LDA run on PtSe [P42/mmc] finished: formation enthalpy = -0.24 eV per atom
r2SCAN run on CsTl2NbTe4 [I-42m] finished: formation enthalpy = -0.64 eV per atom
r2SCAN run on SrNbIr2Al [I-4m2] finished: formation enthalpy = -0.65 eV per atom
PBEsol run on CaSnO2S [P4mm] finished: formation enthalpy = -1.94 eV per atom
HSE06 run on Ni2In-type magnesium stannide (remark: doubtful: it includes the strain energy of another functional's geometry) finished: formation enthalpy = -0.02 eV per atom [measured: Mg2Sn (Fm-3m): formation enthalpy = -18.3 kcal/mol (298 K)]
PBEsol run on CsGaH4 [F-43m] finished: formation enthalpy = -0.23 eV per atom
HSE06 run on BaPdBi2 [Cmcm] finished: formation enthalpy = -0.81 eV per atom
r2SCAN run on Au3Hg2In3Te8 [P-4] finished: formation enthalpy = -0.27 eV per atom
HSE06 run on PtAl3 [P-3m1] (remark: doubtful: it includes the strain energy of another functional's geometry) finished: formation enthalpy = -0.44 eV per atom
PET-OMat-S (machine-learned potential) run on YCo2B2 [I4/mmm] finished: formation enthalpy = -0.57 eV per atom
HSE06 run on CsRbTeF4Br2 [I-4m2] finished: formation enthalpy = -2.06 eV per atom
PBEsol run on TaNbAsBi [Pmm2] finished: formation enthalpy = -0.09 eV per atom
SevenNet-0 (machine-learned potential) run on ScAu5 [F-43m] finished: formation enthalpy = -0.32 eV per atom
SevenNet-l3i5 (machine-learned potential) run on Al3PAs2 [P3m1] finished: formation enthalpy = -0.54 eV per atom
TM run on Be2SeS [Cmmm] finished: formation enthalpy = -0.88 eV per atom
HSE06 run on TaNbAsP [Pc] finished: formation enthalpy = -0.96 eV per atom
WC run on K4H3F [I4/mmm] finished: formation enthalpy = -0.84 eV per atom
PBEsol run on In3AlSb3As [Cm] finished: formation enthalpy = -0.12 eV per atom
PBEsol run on SrPd2P2 [I4/mmm] finished: formation enthalpy = -0.90 eV per atom
PBEsol run on CaRhF6 [R-3] finished: formation enthalpy = -2.43 eV per atom
r2SCAN run on Zr3TiO [Pm-3m] finished: formation enthalpy = -1.17 eV per atom
PET-OMat-S (machine-learned potential) run on CdAg3 [P-6m2] finished: formation enthalpy = -0.02 eV per atom
LDA run on K2InBiI4Br2 [P1] finished: formation enthalpy = -1.25 eV per atom
MACE-MPA-0 (machine-learned potential) run on Mg2Lu3In [P-3m1] finished: formation enthalpy = -0.21 eV per atom